Simulation summary

[r2SCAN] TiAl3-type InPd₃, substitutional Re on the Pd site (Re(Pd)) (site 2 of 2), 1/24 substitution: D(E) averaged from about 0.4 eV below to about 0.4 eV above EF = 0.541 states/eV per atom
[PBEsol] C₃Hf₃NTi (Amm2, #38): D(E) averaged from about 0.4 eV below to about 0.4 eV above EF = 0.205 states/eV per atom
[r2SCAN] (112̄0)-oriented Co₃PtRh surface (R3m, #160), 6.5 Å thick layer: surface energy σ = 2.16 J m-2
[r2SCAN] In2ScAg2Pd (I4/mmm): density ρ = 8.556 g/cm3, average nearest-neighbour interatomic distance = 2.908 Å, cell length a = 4.983 Å, c lattice constant = 18.66 Å, mean bond length at the Pd site for 8-fold coordination = 2.914 Å, mean bond length at the Ag site for 8-fold coordination = 2.944 Å
[PBEsol] (110)-oriented IrMnTiZn surface (F4̄3m, #216), 6.3 Å thick layer (remark: doubtful): D(E) averaged from about 0.2 eV below to about 0.2 eV above EF = 0.814 states/eV per atom, spin polarisation near the Fermi level = -20.94 %, maximum atom-resolved spin moment = 3.385 Bohr magnetons
[HSE06] Ca8As5S (I-4), Al substituting for As (site 2 of 2), 1 in 10: D(E) averaged from about 0.4 eV below to about 0.4 eV above EF = 0.013 states/eV per atom
[r2SCAN] La₂Sn₂Sr (P4/mbm, #127), substitutional Sb on the Sn site (Sb(Sn)), 1/12 substitution: D(E) averaged from about 0.4 eV below to about 0.4 eV above EF = 0.682 states/eV per atom
[v2-sregTM] La2PdAs (Cmcm), (110) surface, 8.1 Å film: D(E) averaged from about 0.2 eV below to about 0.2 eV above EF = 0.772 states/eV per atom